crystal  symmetry  system  theory  remark  result  observed
CoMnSc  Imma  -  r2SCAN meta-GGA  -  modulus of rigidity (G) 56 GPa; elastic modulus 142 GPa  -
IrCr<sub>3</sub>Cd<sub>2</sub>Se<sub>8</sub>  P4<sub>3</sub>32  -  r2SCAN meta-GGA  -  ΔE<sub>f</sub> -0.73 eV atom⁻¹  -
NiCaSb  F-43m  -  r2SCAN meta-GGA  -  B<sub>0</sub> 71 GPa  -
Co<sub>3</sub>Fe<sub>2</sub>TaSb<sub>3</sub>  Imm2  -  r2SCAN meta-GGA  -  ΔE<sub>f</sub> -0.10 eV atom⁻¹  -
florenskyite (FeTiP)  -  -  r2SCAN meta-GGA  -  maximum atomic magnetic moment μ<sub>max</sub> 2.05 μB; magnetic polarization J 0.00 T; magnitude of the spin polarisation P at the Fermi energy 0.00 %; energy advantage of parallel spin alignment over the best alternative arrangement -52 meV per magnetic atom  -
Li<sub>2</sub>B<sub>3</sub>C<sub>2</sub>N(001) surface  Cmcm  -  r2SCAN meta-GGA  may be polar  surface energy γ 1.56 J/m^2  -
GaLa<sub>3</sub>OS<sub>5</sub>  Pnma  -  r2SCAN meta-GGA  -  total magnetic moment per atom 0.00 μB per atom  -
Ge<sub>4</sub>SbTe<sub>3</sub>  R-3m  -  r2SCAN+rVV10  -  mean atomic volume 27.6 A^3/atom  -
MoTaTi  Cm  -  r2SCAN meta-GGA  -  total magnetic moment per atom 0.00 μB per atom  -
Ta<sub>5</sub>SnCuAg<sub>5</sub>Cs<sub>12</sub>Te<sub>20</sub>Se<sub>4</sub>  F222  -  r2SCAN+rVV10  -  mean atomic volume 39.0 A^3/atom  -
CdTc<sub>2</sub>Ti<sub>3</sub>  P4/mmm  -  r2SCAN meta-GGA  -  lowest E<sub>f</sub> (antisite pair) 1.18 eV  -
Zr3O5(TeO3)  P-1  -  r2SCAN meta-GGA  -  mean atomic volume 12.3 A^3/atom  -
Cu<sub>4</sub>Ir<sub>2</sub>Cs<sub>2</sub>P<sub>5</sub>  I4/mmm  -  DFT (PBEsol)  -  ΔE<sub>f</sub> -0.37 eV atom⁻¹  -
ZnSnP2  Pmc21  -  DD-RSH-CAM with spin-orbit coupling  -  theoretical E<sub>g</sub> 1.44 eV  ZnSnP2 (chalcopyrite, I-42d): band gap 1.45 eV (300 K, direct, undoped)
ZrInCuSe<sub>3</sub>  Cmcm  elements: metals  r2SCAN+rVV10  -  lowest E<sub>f</sub> (antisite pair) 2.05 eV  -
ordered RbMgBr<sub>0.5</sub>Cl<sub>2.5</sub>  P4/mmm  -  r2SCAN+rVV10  -  mass density 3.12 g cm⁻³; energy relative to the most stable decomposition products 18 meV/atom; E<sub>coh</sub> per atom 3.53 eV atom⁻¹  -